Within GGA-PBEsol, Si_Al (site 3 of 4) in NiCu3Al2 (P3m1, #156) (doped with 6.25% silicon) (remark: doubtful: the cells may be in different spin or electronic states, so their differences needn't come from the stated change) is found to have a density of states within about 0.4 eV of the Fermi level of 0.514 states/eV per atom and a net spin moment of the cell of 1.105 μB.
CdZr3 (Fmmm, #69) was studied in GGA-PBEsol, where its density of states within about 0.4 eV of the Fermi level equals 0.936 states/eV per atom, its shear modulus (Hill average) equals 46.31 GPa, its Young's modulus (Hill average) equals 120.7 GPa, its Poisson's ratio (Hill average) equals 0.303, its longitudinal speed of sound in a polycrystal equals 4.654 km/s and its transverse speed of sound in a polycrystal equals 2.473 km/s.
Within HISS, Mn_Fe in FePd5Au2 (I4/mmm, #139) (substituted fraction x = 1/4) is found to have a density of states within about 0.4 eV of the Fermi level of 0.382 states/eV per atom, a spin polarisation near the Fermi level of 18.96 % and a largest spin moment on one atom of 4.660 μB.
Within DFT-LDA, neutral C_i in Ti2CGe MAX phase (32-atom simulation cell) is found to have a density of states within about 0.4 eV of the Fermi level of 0.407 states/eV per atom.
Within optPBE-vdW, Au_Co in Mn2Fe5Co (I4/mmm, #139) (substituted fraction x = 1/4) is found to have a density of states within about 0.4 eV of the Fermi level of 1.255 states/eV per atom, a spin polarisation near the Fermi level of 20.66 %, a net spin moment of the cell of 65.08 μB and a largest spin moment on one atom of 2.584 μB.
Within HSE06 hybrid DFT, Li_Zn (site 1 of 2) in Cu13Zn3 (P-6m2, #187) (substituted fraction x = 1/9) is found to have a density of states within about 0.4 eV of the Fermi level of 0.222 states/eV per atom.
Nb substituting for Hf (14-fold site) in Hf5Fe2Au (I4/mcm) (1 in 20) was studied in r2SCAN meta-GGA, where its density of states within about 0.4 eV of the Fermi level equals 0.826 states/eV per atom.
Zn_Ti in AlB2-type titanium diboride (P6/mmm, #191) (substituted fraction x = 1/8) was studied in DFT-LDA, where its density of states within about 0.4 eV of the Fermi level equals 0.176 states/eV per atom.
Within DFT-LDA, Ir_Pt in RhPtSi (F-43m, #216) (substituted fraction x = 1/8) is found to have a density of states within about 0.4 eV of the Fermi level of 0.357 states/eV per atom.
A neutral Nb vacancy (site 1 of 3) in Ta2Nb5 (I4/mmm) (35-atom cell) was studied in GAM, where its density of states within about 0.4 eV of the Fermi level equals 1.381 states/eV per atom.
Ir substituting for Pt in PtAgF4 (Fmmm) (1 in 4) was studied in SOGGA, where its density of states within about 0.4 eV of the Fermi level equals 0.921 states/eV per atom, its spin polarisation near the Fermi level equals -12.39 %, its net spin moment of the cell equals 2.325 μB and its largest spin moment on one atom equals 1.676 μB.
Within optPBE-vdW, Rh_Fe in L21 FeCo2Ga (substituted fraction x = 1/8) is found to have a density of states within about 0.4 eV of the Fermi level of 0.556 states/eV per atom, a spin polarisation near the Fermi level of -15.02 %, a net spin moment of the cell of 37.03 μB and a largest spin moment on one atom of 2.689 μB.
Within GGA-PBEsol, Si_Al in Sr3TaAl2O9 (P-3m1, #164) (substituted fraction x = 1/6) is found to have a density of states within about 0.4 eV of the Fermi level of 0.306 states/eV per atom.
Within BEEF-vdW, ZrWN2 (P-6, #174) is found to have a density of states within about 0.4 eV of the Fermi level of 0.178 states/eV per atom.
Within GGA-PBEsol, Li_In in inverse perovskite Sc3InN (substituted fraction x = 1/8) is found to have a density of states within about 0.4 eV of the Fermi level of 0.516 states/eV per atom.
Cd_Ag in PtAg2Cu3 (Pmmm, #47) (substituted fraction x = 1/12) was studied in r²SCAN+D3(BJ), where its density of states within about 0.4 eV of the Fermi level equals 0.306 states/eV per atom.
Neutral Va_Cr in CrIr2Zn (P4/mmm, #123) (32-atom simulation cell) was studied in HSE03, where its density of states within about 0.4 eV of the Fermi level equals 0.554 states/eV per atom.
Neutral Va_S (site 4 of 4) in ZrWMo2S8 (P-6m2, #187) (36-atom simulation cell) was studied in DFT-LDA, where its density of states within about 0.4 eV of the Fermi level equals 0.207 states/eV per atom.
Within r2SCAN meta-GGA, Mg_Zn (site 1 of 3) in CaZn11 (I4_1/amd, #141) (substituted fraction x = 1/22) is found to have a density of states within about 0.4 eV of the Fermi level of 0.190 states/eV per atom.
Within HISS, RuNi6Zn (P4/mmm, #123) is found to have a density of states within about 0.4 eV of the Fermi level of 0.574 states/eV per atom.
Within BEEF-vdW, Cu_Cr (12-fold site) in A15 chromium (substituted fraction x = 1/32) is found to have a density of states within about 0.4 eV of the Fermi level of 0.905 states/eV per atom.
Pd3Ni3Sn2 (Pmmm, #47) was studied in r2SCAN meta-GGA, where its density of states within about 0.4 eV of the Fermi level equals 0.684 states/eV per atom.
Ga substituting for Zn in ScAuZnIn (F-43m) (1 in 8) was studied in HSE06 hybrid DFT, where its density of states within about 0.4 eV of the Fermi level equals 0.297 states/eV per atom.
Within r²SCAN+rVV10, neutral Ge_i in CaGe2P2 (R-3m, #166) (35-atom simulation cell) is found to have a density of states within about 0.4 eV of the Fermi level of 0.185 states/eV per atom.